Simulation summary

AlGa5N6 in P-6m2, No. 187 / PBE+D3(BJ) / CBM effective mass: 0.17 m0
Ti5C2N3 in I4/mmm / MACE-MPA-0 (machine-learned potential) (remark: without LO-TO splitting) / highest phonon wavenumber at q = 0 (without LO–TO splitting): 645 1/cm